## CdFeSc4O8 (F-43m)
r2SCAN+U results
largest atomic magnetic moment: 3.43 μ_B
magnetisation μ0M: 0.00 T
energy gain of the FM state over the most stable alternative spin configuration: -1 meV per magnetic atom

## TlCuCrF6 (C2/c)
r2SCAN+rVV10 results
largest atomic magnetic moment: 2.35 μ_B
magnetisation μ0M: 0.00 T
energy gain of the FM state over the most stable alternative spin configuration: -15 meV per magnetic atom